According to DD-PBE0 on HSE06 geometries, an iron-on-gallium substitution (Fe_Ga) in wurtzite GaN (charge -1, spin 2, about Cs symmetry, nucleus: Ga with 4 N at 1.91 to 1.97 Å, 3.18 Å from the atom with the most spin, mean of 2 alike) has a quadrupole coupling eQVzz/h of ⁶⁹Ga of -13.5 MHz and a net spin on the atom (in its Voronoi cell) of 0.004 electrons. At the optB88-vdW//rev-vdW-DF2 level, the reaction Ir(hfac)(CO)* → Ir(hfac)* + CO* on Ir(211) (hfac: hexafluoroacetylacetonate) (remark: this method puts whole depositions too far uphill) shows a reaction energy (each species adsorbed separately) of -0.36 eV. According to rev-vdW-DF2, substitutional Ru at a site 4.0 Å below the Rh(110) surface has a height of Ru above the clean surface's top atoms of -3.96 Å, a displacement of Ru from the lattice site of 0.01 Å, a distance from Ru to the nearest Rh of 2.64 Å, a Bader charge of Ru of 0.24 e and a largest displacement of a host atom of 0.02 Å. At the r2SCAN on r2SCAN+rVV10 geometries level, a surface O atom (bonded to Hf, and to Hf of the adsorbate; accepting an H bond from O; level with the adsorbate-free surface's top heavy atom) beside the adsorbed product of the step O-Hf(NEtMe)3* + H2O → O-Hf(NEtMe)2(OH)* + HNEtMe (earlier: Hf(NEtMe)4 binds at O-H and loses NEtMe as HNEtMe) on OH-terminated m-HfO2(-111) (terminal OH: 2.3 nm⁻², bridging OH: 2.3 nm⁻²) (surface concentration Γ = 0.76 nm⁻²) (remark: the product may have lower forms) shows a Bader charge of O (ground state) of -1.24 e and a Bader charge of O (with the core hole, counting its charge) of -0.74 e. According to r2SCAN+rVV10//rev-vdW-DF2, 1,3-cyclohexadiene on Ru(0001) (1.02 nm² cell, chd: 1,3-cyclohexadiene) (remark: not checked against measurements; at best metastable in rev-vdW-DF2) has a mean adsorption energy per adsorbate (negative if bound) (1.0 per nm²) of -2.89 eV. At the ωB97X-D3(BJ) level, gaseous LiI⁻ (doublet, anion of: lithium iodide) shows a Li-I distance of 2.512 Å. According to r2SCAN+rVV10, AlCl3 adsorbed on amorphous SiO2 surface bearing 4.1 OH groups per nm² (1.45 nm² supercell) (remark: one patch of a glass that a learned potential made; the reference surface relaxed to a lower form; the slab has a lower form) has a change in the cell's dipole moment on adsorption (positive if its positive end points outward) of -0.60 e Å, a zero-point correction to the adsorption energy of 0.02 eV and a harmonic entropy of adsorption (250 °C, 1 bar) of -174 J/(mol K). At the transition-state theory on rev-vdW-DF2//r2SCAN+rVV10 level, the etch step (*N)2SiF2 + H2(g) → (*N)SiHF2 + *NH (H2 breaking the Si-N back bond; once the site has reacted with 1 HF; the site also has a dative bond to *NH2) on (0001) surface of β-Si3N4 with 6.0 NH2 nm⁻² and 6.0 NH nm⁻² (1.50 nm² surface cell) (remark: r2SCAN+rVV10 missed its lab check on barriers) shows a log10 of the rate of crossing the barrier in s⁻¹ (from the gas at 1 Torr, per free site, 25 °C) of -25.2, a log10 of the rate of crossing the barrier in s⁻¹ (from the gas at 1 Torr, per free site, 250 °C) of -12.9 and a log10 of the rate of crossing the barrier in s⁻¹ (from the gas at 1 Torr, per free site, 600 °C) of -6.4. According to r²SCAN, an O atom (bonded to 2 Ga and 1 Zn at 1.83 to 2.06 Å) in amorphous InGaZnO4 of low density (4.75 g/cm³) (defect-free, quenched sample 5) (remark: such values missed their lab check; a learned potential made the glass) has a quadrupole coupling C_Q of ¹⁷O of 5.45 MHz and a field-gradient asymmetry η of 0.45. According to transition-state theory on rev-vdW-DF2//r2SCAN+rVV10, bis(ethylbenzene)molybdenum adsorbed on a full inhibitor layer of 3-hexyne (bound by hexyne → C6H9* + ½ H2; 2.8 per nm²) on clean (100) surface of TiN (1.78 nm² supercell) (remark: not checked against measurements; a structure isn't fully relaxed; its electronic state is in doubt; with estimated vibrations) has a Arrhenius activation energy of molecular desorption (250 °C) of 0.61 eV, a log10 of the rate constant of molecular desorption in s⁻¹ (150 °C) of 11.2 and a log10 of the rate constant of molecular desorption in s⁻¹ (250 °C) of 12.6. According to B2GP-PLYP-D3(BJ)//ωB97X-D3(BJ), gaseous SnCl2(C2H4) (name: dichloro(ethylene)tin) (remark: not checked against measurements) has a vertical ionization energy of 9.47 eV, an adiabatic ionization energy of 9.00 eV, a vertical electron affinity of 0.53 eV, an adiabatic electron affinity (the anion is in loosely held pieces) of 1.35 eV and an anion vertical detachment energy (the anion is in loosely held pieces) of 1.79 eV. According to r2SCAN+rVV10, α-In2Se3-like monolayer Ga2S3 (at +4% biaxial strain, in a form with sixfold metals and the middle anion centred (AbCaB), on the polar form's lattice) (remark: not checked against measurements) has an energy relative to the polar form of 628.80 meV per 5-atom cell. According to GGA-PBEsol, W on Al's site in α-Al2O3 in R-3c (charge +3) has an on-site force constant of W (softest direction) of 42.3 eV/Å², an on-site force constant of W (intermediate direction) of 47.2 eV/Å² and an on-site force constant of W (stiffest direction) of 47.2 eV/Å². According to rev-vdW-DF2//r2SCAN+rVV10, the reaction H* + H* → H2(g) (recombinative desorption) with one atom from each of two neighbouring top atoms that aren't dimerised (SiH-H and SiH-H) on H-passivated Si(001)-(2×1) with +3.0% biaxial in-plane strain (2.51 nm² surface cell) (remark: not checked against measurements) has a reaction energy (to the separated products) of 0.22 eV, a reaction energy (to the adsorbed products, before desorption) of 0.20 eV and a desorption energy of the gaseous product of 0.03 eV. According to rev-vdW-DF2 on r2SCAN+rVV10 geometries, the reaction C=C + HF → C(F)-CH of one molecule with one C=C bond in amorphous carbon hydrogenated to 36 at.% H (model composition C96H54) (at one 1.34 Å bond picked as typical, with the attacked C bonded to 3 C, and the double bond's other C to 1 H and 2 C at angles of 118° and 118° to the bond) (remark: barely checked against measurements; the glass is a bond-switching model; probably about 0.2 eV too low, to judge by coupled cluster on molecules) has a transition-state energy (relative to the free gas and the empty glass) of 1.85 eV and an activation barrier (from the molecule's lowest state beside the bond) of 0.74 eV. At the HSE level, polar orthorhombic (Pca21) HfO2 with Gd on 6.25% of the cation sites and Nb on 6.25% of the cation sites (stress-free, one quasi-random Hf28Gd2Nb2O64 cell) shows a mean static permittivity (at fixed strain) of 22.5, a static permittivity along the long axis a (at fixed strain) of 19.5, a static permittivity along b (at fixed strain) of 24.6 and a static permittivity along the polar axis c (at fixed strain) of 23.3. At the HISS level, intact Hf–O bond near the amorphous HfO2/amorphous InGaZnO4 interface (1.5 Å into the amorphous HfO2 from interface 2, total charge 0, reaction: Hf-O + H2 → Hf-H + H-O) (remark: one path at one site in one model; an end point may not be fully relaxed; not checked against measurements) shows a forward barrier of 0.71 eV, a reverse barrier of 0.34 eV and a reaction energy (final less initial state) of 0.38 eV. At the r²SCAN level, a boron interstitial defect (B_i) in NiSi in Pnma (most favorable B site, 4 Si + 6 Ni coordination, μ_B = μ(α-rhombohedral B)) (remark: not checked against measurements) shows a solution energy (without zero-point energy) of 2.14 eV. According to r2SCAN+rVV10, Re substituting for Mo adjacent to V_Se in free-standing monolayer 2H-MoSe2 (remark: such values missed their lab check) has a transition level above valence band (+1/0) of 0.35 eV, a transition level below conduction band (+1/0) of 1.22 eV, a transition level relative to the vacuum level (+1/0) of -5.23 eV, a transition level above valence band (0/-1) of 1.36 eV, a transition level below conduction band (0/-1) of 0.21 eV and a transition level relative to the vacuum level (0/-1) of -4.22 eV. At the PBEsol (partly with r2SCAN force constants) + T-matrix and Boltzmann transport level, a sulfur-on-oxygen substitution (S_O) in B4 ZnO (N_defect = 1E+20 cm-3, zero defect charge) (remark: the same calculation in r2SCAN missed its lab check) shows a lattice thermal conductivity at 300 K (perpendicular to c) of 36.6 W/(m K) and a lattice thermal conductivity at 300 K (along c) of 40.3 W/(m K). According to r²SCAN, a zirconium-on-titanium substitution (Zr_Ti) in rutile TiO2 (in the q = 0 charge state) (remark: such values missed their lab check) has an initial-state O 1s binding-energy shift from the perfect crystal (mean over 6 atoms 2.1 Å from the defect's centre) of -0.12 eV, an initial-state O 1s binding-energy shift from the perfect crystal (mean over 4 atoms 3.5 Å from the defect's centre) of -0.02 eV and an initial-state O 1s binding-energy shift from the perfect crystal (mean over 3 atoms 3.6 Å from the defect's centre) of -0.05 eV. According to LC-ωPBE-D3(BJ)/SMD//B3LYP-D4, the aqueous cleavage of the Si-O bond of Si(OH)3-OSiH3 (a cluster model of SiO2) by water (helped by H3PO4) (3 further explicit waters, etchant at 1 mol/L, associative path) (remark: this method missed its lab check) has a Gibbs energy of the product complex relative to the separated reactants (25 °C) of 19.9 kJ/mol. At the transition-state theory on rev-vdW-DF2//r2SCAN+rVV10 level, bis(dimethylamino)dimethylsilane adsorbed on AlN(0001), with NH2 on three in four of the top Al atoms and NH3 on the rest (1.00 nm² cell, gas at 10 Pa) (remark: not checked against measurements; the polar slab has an unscreened field) shows a log10 of the equilibrium fractional coverage by the intact molecule, ignoring reactions (250 °C) of -9.5. According to rev-vdW-DF2, Al(CH3CH(CH2)CH3)2(acac) adsorbed on Al-terminated RuAl(100) (acac: acetylacetonate) has a shortest bond from adsorbate C to surface Al of 2.21 Å, a shortest bond from adsorbate O to surface Al of 1.92 Å, a longest Al-C bond length within the adsorbate of 2.00 Å, a longest C-C bond length within the adsorbate of 1.54 Å, a longest Al-O bond length within the adsorbate of 1.89 Å and a longest C-O bond length within the adsorbate of 1.48 Å. At the TASK on r2SCAN+rVV10 geometries level, a short-circuited Ru(0001)/Hf0.5Zr0.5O2(111)/Ru(0001) capacitor with a polar Pca2_1 film (6 cation planes thick, ordered alloy, hcp Ru strained to fit the film, abrupt single-domain model, polarization counted from cubic fluorite, with 1/2 O removed and 1/2 N added for each outermost cation at its top interface, polarized toward the top interface) (remark: the same calculation in HSE06 missed its lab check) shows an electron barrier (interface that the polarization points away from) of 2.14 eV, an electron barrier (interface that the polarization points toward) of 1.94 eV, a hole barrier (interface that the polarization points away from) of 3.18 eV and a hole barrier (interface that the polarization points toward) of 3.38 eV. At the r2SCAN on HSE06 geometries level, an aluminum-on-zirconium substitution (Al_Zr) in monoclinic ZrO2 (charge 0, spin 1/2, about C1 symmetry, nucleus: O with 3 Zr at 2.05 to 2.20 Å, 2.77 Å from the atom with the most spin) (remark: a lower, rearranged state exists) shows a net spin on the atom (in its Voronoi cell) of 0.051 electrons. At the scalar-relativistic r2SCAN level, a two-atom system of uncharged N and Co in free space (lowest-energy electronic solution found) shows an energy of the next electron configuration found above the lowest (0.5 Å apart) of 0.37 eV, an energy of the next electron configuration found above the lowest (0.6 Å apart) of 0.35 eV, an energy of the next electron configuration found above the lowest (0.7 Å apart) of 0.28 eV, an energy of the next electron configuration found above the lowest (0.8 Å apart) of 0.17 eV, an energy of the next electron configuration found above the lowest (0.9 Å apart) of 0.08 eV and an energy of the next electron configuration found above the lowest (1 Å apart) of 0.02 eV. At the HSE level, the arsenic–nitrogen complex (As_C–N_C) in diamond (C) (most favourable atomic arrangement for each defect charge) shows a relaxation volume (charge 0) of 12.2 Å³, a slope of the formation energy with tensile biaxial strain in the (001) plane (charge 0, minimum over orientations) of -775 meV/%, a slope of the formation energy with tensile biaxial strain in the (001) plane (charge 0, maximum over orientations) of -340 meV/%, a slope of the formation energy with tensile strain under uniaxial stress along [110] (charge 0, minimum over orientations) of -505 meV/% and a slope of the formation energy with tensile strain under uniaxial stress along [110] (charge 0, maximum over orientations) of -85 meV/%. According to r2SCAN with HSE06 band edges, a hydrogen-on-oxygen substitution (H_O) in bixbyite In2O3 in Ia-3 (under the most favourable growth conditions for the dopant, Δμ_H = -0.71 eV and Δμ_O = -3.07 eV relative to the elemental phases) (remark: not checked against measurements) has a formation energy with Fermi level at valence band top (charge +1) of -1.46 eV and a formation energy with Fermi level in mid gap of -0.15 eV. According to optB88-vdW//r2SCAN+rVV10, the reaction AlMe2(OiPr) → AlMe(OiPr)* + Me* (AlMe2(OiPr) = isopropoxodimethylaluminium) at a full inhibitor layer of acetylacetone (enol) (bound by Hacac → C5H7O2* + ½ H2; 2.7 per nm²) on clean Cu(111) surface (1.48 nm² supercell) (remark: not checked against measurements; the inhibitors move aside, over an unknown barrier) has a reaction energy (from the separated reactants to the adsorbed products) of -1.28 eV. According to RPBE//rev-vdW-DF2, MoO2Br2 adsorbed on Mo(110) precovered with 14.3 Zn per nm² (1.12 nm² cell) (remark: the same calculation in rev-vdW-DF2 missed its lab check on clean surfaces; it may split as it lands) has a change in adsorption energy from the clean surface (positive if weaker) of 3.37 eV. According to transition-state theory on rev-vdW-DF2//r2SCAN+rVV10, the reaction BuSH → SH* + C4H9* (BuSH = butanethiol) on 1 ML H(fcc)/Co(0001) (0.84 nm² surface unit cell, gas-phase pressure of 10 Pa) (remark: this method missed its lab check on sticking probabilities; the product can fall back, so it assumes a further step that takes 1 s; with estimated vibrations) has a log10 of the net rate per site in s⁻¹, ignoring competing reactions (150 °C) of -27.5, a log10 of the net rate per site in s⁻¹, ignoring competing reactions (250 °C) of -24.9, a log10 of the net rate per site in s⁻¹, ignoring competing reactions (350 °C) of -23.2 and a log10 of the net rate per site in s⁻¹, ignoring competing reactions (450 °C) of -21.8.